When Ce2Fe17N3 (R-3m, No. 166) is calculated with r2SCAN, the mean Bader basin volume (Ce) is 18.4 Å³, the mean Bader basin volume (Fe) is 12.5 Å³ and the mean Bader basin volume (N) is 9.8 Å³.